Calculated properties

At the HSE06 on r²SCAN geometries level, an O atom (bonded to 3 In and 1 Zn at 2.08 to 2.18 Å) in amorphous InGaZnO4 of low density (5.53 g/cm³) (defect-free, quenched sample 5) (remark: such values missed their lab check; a learned potential made the glass) shows a ¹⁷O quadrupole coupling constant (C_Q) of 1.59 MHz.